Formula  Space group  Functional  Result
HgAuF4  P-1  r2SCAN  density 7.50 g/cm³; cohesive energy 2.51 eV/atom
ZnMnO(PO4)  No. 15  r2SCAN+U  density 4.25 g/cm³; energy above competing phases 19 meV/atom
Li5AgO4  No. 12  r2SCAN  density 3.73 g/cm³; cohesive energy 3.63 eV/atom
HgScBr3  No. 147  r2SCAN+rVV10  density 5.33 g/cm³; energy above competing phases 43 meV/atom; cohesive energy 3.40 eV/atom